* tetragonal Nb5Mo4Rh in P4/mmm: r²SCAN volume 16.6 Å³ per atom
* monoclinic ThICl3 in C2/m: r2SCAN+rVV10 average volume of thorium atoms by Bader partitioning 20.3 Å^3, average volume of iodine atoms by Bader partitioning 42.9 Å^3, average volume of chlorine atoms by Bader partitioning 29.8 Å^3